DFT results

## Ni-Ir compound NiIr₂ in I4/mmm, no. 139
r2SCAN results
spectral reflectance R(λ) at 450 nm: 72 %
spectral reflectance R(λ) at 550 nm: 72 %
spectral reflectance R(λ) at 633 nm: 76 %
spectral reflectance R(λ) at 650 nm: 77 %

## Ba-Sr-Pd compound Ba₃Sr₃Pd₄ in Amm2, no. 38
r2SCAN results
spectral reflectance R(λ) at 450 nm: 43 %
spectral reflectance R(λ) at 550 nm: 50 %
spectral reflectance R(λ) at 633 nm: 46 %
spectral reflectance R(λ) at 650 nm: 46 %

## nickel germanide (NiGe) in C2/m, no. 12
r2SCAN results
spectral reflectance R(λ) at 450 nm: 44 %
spectral reflectance R(λ) at 550 nm: 52 %
spectral reflectance R(λ) at 633 nm: 55 %
spectral reflectance R(λ) at 650 nm: 56 %

## Ag-Zn-Ga compound AgZnGa₅ in C2/c, no. 15
r2SCAN results
spectral reflectance R(λ) at 450 nm: 85 %
spectral reflectance R(λ) at 550 nm: 85 %
spectral reflectance R(λ) at 633 nm: 84 %
spectral reflectance R(λ) at 650 nm: 84 %

## Mg-Hf-Zn compound MgHf₅Zn₆ in Immm, no. 71
r2SCAN results
spectral reflectance R(λ) at 450 nm: 54 %
spectral reflectance R(λ) at 550 nm: 55 %
spectral reflectance R(λ) at 633 nm: 54 %
spectral reflectance R(λ) at 650 nm: 54 %

## barium nickel germanide (BaNi₃Ge₂) in P6₃/mmc, no. 194
r2SCAN results
spectral reflectance R(λ) at 450 nm: 39 %
spectral reflectance R(λ) at 550 nm: 44 %
spectral reflectance R(λ) at 633 nm: 50 %
spectral reflectance R(λ) at 650 nm: 51 %

## SrPdSb in P-6m2
r2SCAN+rVV10 results
spectral reflectance R(λ) at 450 nm: 51 %
spectral reflectance R(λ) at 550 nm: 40 %
spectral reflectance R(λ) at 633 nm: 34 %
spectral reflectance R(λ) at 650 nm: 32 %

## RbZnSbTe3 in Cmcm
r2SCAN+rVV10 results
spectral reflectance R(λ) at 450 nm: 41 %
spectral reflectance R(λ) at 550 nm: 47 %
spectral reflectance R(λ) at 633 nm: 44 %
spectral reflectance R(λ) at 650 nm: 43 %

## Ca-Cu-Ga compound Ca₂Cu₂Ga₃ in C2/m, no. 12
r2SCAN results
spectral reflectance R(λ) at 450 nm: 54 %
spectral reflectance R(λ) at 550 nm: 62 %
spectral reflectance R(λ) at 633 nm: 61 %
spectral reflectance R(λ) at 650 nm: 61 %

## Rh-Ag-Au compound RhAg₂Au₈ in C2/m, no. 12
r2SCAN results
spectral reflectance R(λ) at 450 nm: 55 %
spectral reflectance R(λ) at 550 nm: 65 %
spectral reflectance R(λ) at 633 nm: 72 %
spectral reflectance R(λ) at 650 nm: 73 %

## calcium indium silicide (Ca₅In₂Si₂) in Cmce, no. 64
r2SCAN results
spectral reflectance R(λ) at 450 nm: 55 %
spectral reflectance R(λ) at 550 nm: 42 %
spectral reflectance R(λ) at 633 nm: 45 %
spectral reflectance R(λ) at 650 nm: 45 %

## Mn-Au compound Mn₂Au in I4/mmm, no. 139
r2SCAN results
spectral reflectance R(λ) at 450 nm: 42 %
spectral reflectance R(λ) at 550 nm: 47 %
spectral reflectance R(λ) at 633 nm: 48 %
spectral reflectance R(λ) at 650 nm: 47 %

## calcium scandium sulfide (Ca₆ScS₈) in Fm-3m, no. 225
r2SCAN results
spectral reflectance R(λ) at 450 nm: 14 %
spectral reflectance R(λ) at 550 nm: 12 %
spectral reflectance R(λ) at 633 nm: 10 %
spectral reflectance R(λ) at 650 nm: 9 %

## eta-Zn₂Mg
r2SCAN results
spectral reflectance R(λ) at 450 nm: 80 %
spectral reflectance R(λ) at 550 nm: 78 %
spectral reflectance R(λ) at 633 nm: 78 %
spectral reflectance R(λ) at 650 nm: 78 %

## LaPd2Cu in Pnma
r2SCAN results
spectral reflectance R(λ) at 450 nm: 50 %
spectral reflectance R(λ) at 550 nm: 49 %
spectral reflectance R(λ) at 633 nm: 49 %
spectral reflectance R(λ) at 650 nm: 49 %

## NiRhIr2 in C2/m
r2SCAN results
spectral reflectance R(λ) at 450 nm: 72 %
spectral reflectance R(λ) at 550 nm: 76 %
spectral reflectance R(λ) at 633 nm: 78 %
spectral reflectance R(λ) at 650 nm: 78 %

## Ti-V-W compound TiVW₂ in Immm, no. 71
r2SCAN results
spectral reflectance R(λ) at 450 nm: 52 %
spectral reflectance R(λ) at 550 nm: 54 %
spectral reflectance R(λ) at 633 nm: 56 %
spectral reflectance R(λ) at 650 nm: 56 %

## Mg3Pd4Au in Pmmm
r2SCAN results
spectral reflectance R(λ) at 450 nm: 58 %
spectral reflectance R(λ) at 550 nm: 61 %
spectral reflectance R(λ) at 633 nm: 63 %
spectral reflectance R(λ) at 650 nm: 64 %

## Sc₃CSb in Pm-3m, no. 221
r2SCAN results
spectral reflectance R(λ) at 450 nm: 30 %
spectral reflectance R(λ) at 550 nm: 35 %
spectral reflectance R(λ) at 633 nm: 36 %
spectral reflectance R(λ) at 650 nm: 38 %

## V-Cr-Rh compound V₄Cr₃Rh in P4/mmm, no. 123
r2SCAN results
spectral reflectance R(λ) at 450 nm: 61 %
spectral reflectance R(λ) at 550 nm: 56 %
spectral reflectance R(λ) at 633 nm: 56 %
spectral reflectance R(λ) at 650 nm: 57 %

## SrCaAu4 in P6/mmm
r2SCAN results
spectral reflectance R(λ) at 450 nm: 41 %
spectral reflectance R(λ) at 550 nm: 51 %
spectral reflectance R(λ) at 633 nm: 46 %
spectral reflectance R(λ) at 650 nm: 45 %

## Y-Pd-Al compound YPdAl₂ in Cmcm, no. 63
r2SCAN results
spectral reflectance R(λ) at 450 nm: 53 %
spectral reflectance R(λ) at 550 nm: 53 %
spectral reflectance R(λ) at 633 nm: 58 %
spectral reflectance R(λ) at 650 nm: 59 %

## Ca-Sc-Hf-Ir compound CaScHfIr₂ in I-4m2, no. 119
r2SCAN results
spectral reflectance R(λ) at 450 nm: 44 %
spectral reflectance R(λ) at 550 nm: 48 %
spectral reflectance R(λ) at 633 nm: 47 %
spectral reflectance R(λ) at 650 nm: 47 %

## Sc4SiC2Sb in P-6m2
r2SCAN results
spectral reflectance R(λ) at 450 nm: 47 %
spectral reflectance R(λ) at 550 nm: 53 %
spectral reflectance R(λ) at 633 nm: 56 %
spectral reflectance R(λ) at 650 nm: 56 %